Computed values

When S at a Σ = 13 (510)[001] symmetric tilt GB in body-centred cubic Mo (one solute atom per 0.76 nm²) is calculated with r2SCAN (remark: not checked against measurements), the surface segregation energy from a substitutional site in bulk Mo, solute left at its as-cleaved site (negative if bound) is -4.95 eV.

When P at the Mo(110)/TiN(111) coincidence interface with Ti-terminated TiN (one solute atom per 0.98 nm², matched at 14:13 surface cells, rotated by 0.8°, TiN strained by 0.2% and -2.7%) is calculated with r2SCAN (remark: not checked against measurements; an idealized interface, with no sites tried inside the TiN), the E_seg^FS, solute from a bulk substitutional site in Mo to the Mo fracture surface (negative = binding) is -2.51 eV.